{"formula": "P2/c ScTaO4(010) on P-3m1 Ge2As2Te5(0001)", "xc": "r2SCAN+rVV10 with HSE06 band edges", "barrier height for holes going from ScTaO4 to Ge2As2Te5 [eV]": -3.41, "barrier height for electrons going from Ge2As2Te5 to ScTaO4 [eV]": 1.93}
{"formula": "strontium pyrotantalate (010)/barium stannate (110) heterointerface", "xc": "r2SCAN+rVV10 with HSE06 band edges", "barrier height for holes going from Sr2Ta2O7 to BaSnO3 [eV]": -0.129, "barrier height for electrons going from BaSnO3 to Sr2Ta2O7 [eV]": 1.64}
{"formula": "Tl2Ge2O7", "sg": "P21/c", "xc": "r2SCAN", "incompressibility [GPa]": 108}
{"formula": "barium indate (100) with an aluminum (100) overlayer", "xc": "r2SCAN+rVV10", "remark": "this method failed a lab check: work of separation", "work of separation per unit area [J/m²]": 3.00}
{"formula": "F-43m ZnTe(110) on P4/nmm LaCuOSe(100)", "xc": "r2SCAN+rVV10 with HSE06 band edges", "barrier height for holes going from ZnTe to LaCuOSe [eV]": -0.244, "barrier height for electrons going from LaCuOSe to ZnTe [eV]": -0.834}
{"formula": "ZrTi2W2AlC4", "sg": "P63/mmc", "case": "(10-13) facet", "xc": "r2SCAN", "E_surf [J/m²]": 2.54}
{"formula": "MoTeS on PtTeSe", "xc": "r2SCAN+rVV10 with HSE06 band edges", "remark": "this method failed a lab check: barrier for holes", "barrier height for holes going from PtTeSe to MoTeS [eV]": 0.537}
{"formula": "Fm-3m Li2Te(110) on I4/mmm Ca4Bi2O(001)", "xc": "r2SCAN+rVV10", "work of separation per unit area [J/m²]": 0.391, "shortest distance across the interface [Å]": 2.88, "interface dipole Δ [eV]": -0.307}